DFT results

r²SCAN run on SiC (F-43m), Sc substituting for Si at the Si core of a 90° Shockley partial, Burgers vector 1/6⟨112⟩, line along ⟨110⟩, glide plane (111), core structure: glide set, with the double-period reconstruction, one defect per 12.3 Å of line (remark: this method missed its lab check in Si) finished: dislocation binding energy for a Fermi level 0.52 eV above the valence band maximum, positive if attractive = 3.02 eV, dislocation binding energy for a Fermi level 1.72 eV above the valence band maximum, positive if attractive = 1.46 eV